Within r2SCAN+U, Na2V2PO8SF3 (P4_2/m) is found to have a net spin moment of 0.00 μB/atom.
Within r2SCAN+rVV10, rhombohedral Sb2Te3 (R-3m) is found to have a net spin moment of 0.00 μB/atom.
SrZr2VN5 (P21/c) was studied in r2SCAN, where its net spin moment equals 0.00 μB/atom.
Within r2SCAN+U+rVV10, VTiI6 (P4_2/m) is found to have a net spin moment of 0.00 μB/atom.
Within r2SCAN, Cr2VC2 (Cmcm) is found to have a net spin moment of 0.00 μB/atom.
Within r2SCAN+rVV10, RuBi2O5 (Immm) is found to have a net spin moment of 0.00 μB/atom.
TiCuO2 (P-1) was studied in r2SCAN+U (remark: the magnetic order is undecided), where its net spin moment equals 0.06 μB/atom.
Within r2SCAN, Mn3GaB (Pm-3m) is found to have a net spin moment of 1.93 μB/atom.
MgMo2B2 (Cmmm) was studied in r2SCAN, where its net spin moment equals 0.00 μB/atom.
Mo4AlN5 (R-3m) was studied in r2SCAN, where its net spin moment equals 0.00 μB/atom.
LiMnSb (P4/nmm) was studied in r2SCANh, where its net spin moment equals 0.00 μB/atom.
MoS3 (P-3m1) was studied in r2SCAN+rVV10, where its net spin moment equals 0.00 μB/atom.
Within r2SCAN, TaNiP (P-62m) is found to have a net spin moment of 0.00 μB/atom.
BiRuO4 (C2/c) was studied in r2SCAN+rVV10, where its net spin moment equals 0.00 μB/atom.
Within r2SCAN+U, Cu2Ge3O8 (C2/m) is found to have a net spin moment of 0.00 μB/atom.
CrNi2S4 (Imma) was studied in r2SCAN, where its net spin moment equals 0.30 μB/atom.
K2O (Pnma) was studied in PBEsol, where its net spin moment equals 0.00 μB/atom.
Within r2SCAN, Sn3InAuRb4 (Cc) is found to have a net spin moment of 0.00 μB/atom.
Si2O3S (P2_1) was studied in r2SCAN+rVV10, where its net spin moment equals 0.00 μB/atom.
Pd5Te4 (C2/m) was studied in r2SCAN+rVV10, where its net spin moment equals 0.00 μB/atom.
Within r2SCAN, Ni4SrB4 (P4_2/n) is found to have a net spin moment of 0.00 μB/atom.
Within r2SCAN, Rh9Zr2Sc5Y4B16 (R-3m) is found to have a net spin moment of 0.00 μB/atom.
Within r2SCAN+rVV10, SiSe3 (C2/m) is found to have a net spin moment of 0.00 μB/atom.
Within r2SCAN+U, Ni2Ba3O5 (Cmce) is found to have a net spin moment of 0.00 μB/atom.